Calculated properties

CuCl2(001) facet, reaction Cu(PF3)* + 2 Cl* → Cu vacancy + CuCl2(PF3)(g) at a top Cu atom (originally bonded to 4 Cl), cell area 1.67 nm² / r2SCAN+rVV10 (remark: not checked against measurements; a lower magnetic state may exist; a state may be metastable) / energy to desorb the etch product: 2.36 eV
amorphous HfOF2, reaction Hf(py)2* + 4 F* → Hf vacancy + HfF4(py)2(g) (py = pyridine) at a top Hf atom (originally bonded to 6 F), 1.39 nm² cell / RPBE//r2SCAN+rVV10 (remark: not checked against measurements; a state may be metastable; one site of one small amorphous model) / energy to desorb the etch product: -0.20 eV
fluorinated monoclinic HfO2(-111) surface at a F coverage of 18.3 nm⁻², reaction Hf(NH3)* + 4 F* → Hf vacancy + HfF4(NH3)(g) at a top Hf atom (originally bonded to 6 F; already out on the surface, 6.3 Å from its lattice site), rebuilt surface, 1.31 nm² simulation cell / HSE06-D3(BJ)//r2SCAN+rVV10 (remark: not checked against measurements; the surface has many rebuilt forms, and lower ones may exist; the surface is metastable, as it has a lower form) / energy to desorb the etch product: 2.82 eV
α-AlF3(11-20), reaction Al(Me2amd)3* → Al vacancy + Al(Me2amd)3(g) (Me2amd = N,N'-dimethylacetamidinate) at a top Al atom (originally bonded to 5 F), cell area 1.39 nm² / r2SCAN+rVV10 (remark: not checked against measurements; a state may be metastable) / energy to desorb the etch product: 4.97 eV
CoCl2(10-14) facet, reaction Co(N2H4)* + 2 Cl* → Co vacancy + CoCl2(N2H4)(g) at a top Co atom (originally bonded to 5 Cl), cell area 1.49 nm² / r2SCAN+rVV10 (remark: not checked against measurements) / energy to desorb the etch product: 2.78 eV
MgF2(110) facet, reaction Mg(CH3COO)* + F* → Mg vacancy + MgF(CH3COO)(g) at a top Mg atom (originally bonded to 5 F), cell area 1.58 nm² / HSE06-D3(BJ)//r2SCAN+rVV10 (remark: not checked against measurements) / energy to desorb the etch product: 5.93 eV
unmodified β-Ga2O3(010) surface, reaction GaCl3(CO)* + 3 H* (on O) → Ga vacancy holding 3 H + GaCl3(CO)(g) at a top Ga atom (originally bonded to 3 O), cell area 1.37 nm² / r2SCAN+rVV10 (remark: not checked against measurements; a state may be metastable; the surface is metastable, as it has a lower form) / energy to desorb the etch product: 3.23 eV
β-ZrF4(100) + 1 ZrF4 unit, reaction Zr(OiPr)3* + F* → ZrF(OiPr)3(g) at the added Zr atom (originally bonded to 6 F), cell area 1.54 nm² / rev-vdW-DF2//r2SCAN+rVV10 (remark: not checked against measurements) / energy to desorb the etch product: 2.09 eV
GaF3(01-12) at its sixfold site, reaction Ga(Me2amd)* + 2 F* → Ga vacancy + GaF2(Me2amd)(g) (Me2amd = N,N'-dimethylacetamidinate) at a top Ga atom (originally bonded to 6 F), 2.01 nm² cell / HSE06-D3(BJ)//r2SCAN+rVV10 (remark: not checked against measurements) / energy to desorb the etch product: 4.82 eV
α-PdCl2(110), reaction Pd(hfac)* + Cl* → Pd vacancy + PdCl(hfac)(g) at a top Pd atom (originally bonded to 4 Cl), cell area 1.55 nm² / rev-vdW-DF2//r2SCAN+rVV10 (remark: not checked against measurements) / energy to desorb the etch product: 3.02 eV
ZnF2(110) facet, reaction Zn(CF3COO)* + F* → Zn vacancy + ZnF(CF3COO)(g) at a top Zn atom (originally bonded to 5 F), cell area 1.65 nm² / ωB97M-V//r2SCAN+rVV10 (remark: not checked against measurements) / energy to desorb the etch product: 4.38 eV
Cl-terminated m-HfO2(-111) (9.2 Cl nm⁻²), reaction Hf(CH3COO)3* + Cl* → Hf vacancy + HfCl(CH3COO)3(g) at a top Hf atom (originally bonded to 4 O and 3 Cl), cell area 1.31 nm² / RPBE//r2SCAN+rVV10 (remark: not checked against measurements; includes the strain of a crowded layer; may include a rearrangement of the surface) / energy to desorb the etch product: -0.13 eV
Ni(111) surface with an adatom, reaction NiCl2(CO)* → NiCl2(CO)(g) at the added Ni atom (originally bonded to 3 Ni), cell area 1.30 nm² / rev-vdW-DF2//r2SCAN+rVV10 (remark: not checked against measurements; a state may be metastable; another spin state is close in energy) / energy to desorb the etch product: 3.92 eV
CuCl(110) facet, reaction Cu(acnac)* → Cu vacancy + Cu(acnac)(g) (acnac = 4-iminopent-2-en-2-olate) at a top Cu atom (originally bonded to 3 Cl), cell area 1.60 nm² / rev-vdW-DF2//r2SCAN+rVV10 (remark: not checked against measurements; the whole slab distorted, so it may not be the real surface) / energy to desorb the etch product: 2.15 eV
LaCl3(10-10) facet, reaction La(OCH3)3* → La vacancy + La(OCH3)3(g) at a top La atom (originally bonded to 8 Cl), cell area 1.96 nm² / RPBE//r2SCAN+rVV10 (remark: not checked against measurements; a state may be metastable) / energy to desorb the etch product: 1.87 eV
fluorinated In2O3(111) surface of the bixbyite phase at a F coverage of 3.4 nm⁻², reaction In(OiPr)2* + F* → In vacancy + InF(OiPr)2(g) at a top In atom (originally bonded to 3 O and 3 F), cell area 1.78 nm² / RPBE//r2SCAN+rVV10 (remark: not checked against measurements) / energy to desorb the etch product: 3.34 eV
NiCl2(10-14) carrying one additional NiCl2 formula unit, reaction Ni(DME)* + 2 Cl* → NiCl2(DME)(g) (DME = 1,2-dimethoxyethane) at the added Ni atom (originally bonded to 4 Cl), cell area 1.44 nm² / HSE06-D3(BJ)//r2SCAN+rVV10 (remark: not checked against measurements) / energy to desorb the etch product: 1.72 eV
SnF4(001) facet, reaction Sn(CH3COO)2* + 2 F* → Sn vacancy + SnF2(CH3COO)2(g) at a top Sn atom (originally bonded to 6 F), cell area 1.65 nm² / ωB97M-V//r2SCAN+rVV10 (remark: not checked against measurements) / energy to desorb the etch product: 3.88 eV
bare CuO(111), reaction CuCl2(TMEDA)* + 2 H* (on O) → Cu vacancy holding 2 H + CuCl2(TMEDA)(g) (TMEDA = tetramethylethylenediamine) at a top Cu atom (originally bonded to 3 O), 1.39 nm² cell / rev-vdW-DF2//r2SCAN+rVV10 (remark: not checked against measurements; a state may be metastable; another spin state is close in energy; its electronic state is in doubt; r2SCAN+rVV10 distorts this crystal's cell) / energy to desorb the etch product: 2.52 eV
fluorinated alpha-Al2O3(0001), 10.2 F/nm², reaction Al(CF3COO)3* → Al vacancy + Al(CF3COO)3(g) at a top Al atom (originally bonded to 3 F and 3 O), rebuilt surface, 1.37 nm² simulation cell / r2SCAN+rVV10 (remark: not checked against measurements; a state may be metastable; the surface has many rebuilt forms, and lower ones may exist) / energy to desorb the etch product: 5.86 eV
ScF3(100) at its fivefold site, reaction Sc(tfac)2* + F* → Sc vacancy + ScF(tfac)2(g) (tfac = trifluoroacetylacetonate) at a top Sc atom (originally bonded to 5 F), cell area 1.62 nm² / RPBE//r2SCAN+rVV10 (remark: not checked against measurements; a state may be metastable; includes a rearrangement of the surface; the vacancy's form may be peculiar to r2SCAN+rVV10) / energy to desorb the etch product: 1.99 eV
LaF3(0001) facet, reaction La(CH3CN)2* + 3 F* → La vacancy + LaF3(CH3CN)2(g) at a top La atom (originally bonded to 9 F), cell area 1.33 nm² / HSE06-D3(BJ)//r2SCAN+rVV10 (remark: not checked against measurements; a state may be metastable) / energy to desorb the etch product: 5.07 eV
fluorinated rutile SnO2(110) surface with F coverage of 9.3 nm⁻², reaction Sn(C2H5)2* + 2 F* → Sn vacancy + SnF2(C2H5)2(g) at a top Sn atom (originally bonded to 5 O and 1 F), cell area 1.29 nm² / r2SCAN+rVV10 (remark: not checked against measurements; a state may be metastable; sensitive to the slab's thickness) / energy to desorb the etch product: 3.11 eV
β-ZrF4(-111) surface, reaction Zr(NMe2)2* + 2 F* → Zr vacancy + ZrF2(NMe2)2(g) at a top Zr atom (originally bonded to 6 F), cell area 1.80 nm² / HSE06-D3(BJ)//r2SCAN+rVV10 (remark: not checked against measurements; a state may be metastable) / energy to desorb the etch product: 2.67 eV
CaF2(111), reaction Ca(HCOO)* + F* → Ca vacancy + CaF(HCOO)(g) at a top Ca atom (originally bonded to 7 F), 1.52 nm² cell / RPBE//r2SCAN+rVV10 (remark: not checked against measurements) / energy to desorb the etch product: 4.02 eV
β-PbF2(111), reaction PbI2* → Pb vacancy + PbI2(g) at a top Pb atom (originally bonded to 7 F), 1.35 nm² cell / RPBE//r2SCAN+rVV10 (remark: not checked against measurements; may include a rearrangement of the surface; the vacancy's form may be peculiar to r2SCAN+rVV10) / energy to desorb the etch product: 1.45 eV
W(110) surface with an adatom, reaction W(CO)4* → W(CO)4(g) at the added W atom (originally bonded to 4 W), cell area 1.77 nm² / rev-vdW-DF2//r2SCAN+rVV10 (remark: not checked against measurements; a state may be metastable) / energy to desorb the etch product: 6.71 eV
AgCl(100) facet, reaction Ag(Me2amd)* → Ag vacancy + Ag(Me2amd)(g) (Me2amd = N,N'-dimethylacetamidinate) at a top Ag atom (originally bonded to 4 Cl), cell area 1.81 nm² / HSE06-D3(BJ)//r2SCAN+rVV10 (remark: not checked against measurements; the whole slab distorted, so it may not be the real surface) / energy to desorb the etch product: 3.34 eV
clean (111) surface of Cu2O, reaction CuCl(PMe3)* + H* (on O) → Cu vacancy holding 1 H + CuCl(PMe3)(g) at a top Cu atom (originally bonded to 1 O), cell area 1.24 nm² / HSE06-D3(BJ)//r2SCAN+rVV10 (remark: not checked against measurements; a state may be metastable; its electronic state is in doubt) / energy to desorb the etch product: 3.14 eV
YF3(010) with one added YF3 unit, reaction YCl3* → YCl3(g) at the added Y atom (originally bonded to 6 F), 1.66 nm² cell / RPBE//r2SCAN+rVV10 (remark: not checked against measurements; a state may be metastable) / energy to desorb the etch product: 1.01 eV
MnCl2(10-14) facet, reaction Mn(CH3COO)2* → Mn vacancy + Mn(CH3COO)2(g) at a top Mn atom (originally bonded to 5 Cl), cell area 1.58 nm² / RPBE//r2SCAN+rVV10 (remark: not checked against measurements) / energy to desorb the etch product: 0.33 eV
clean (0001) face of hexagonal-phase La2O3, reaction La(tfac)3* + 3 H* (on O) → La vacancy holding 3 H + La(tfac)3(g) (tfac = trifluoroacetylacetonate) at a top La atom (originally bonded to 6 O), cell area 1.20 nm² / ωB97M-V//r2SCAN+rVV10 (remark: not checked against measurements; crowded by its periodic images) / energy to desorb the etch product: 4.93 eV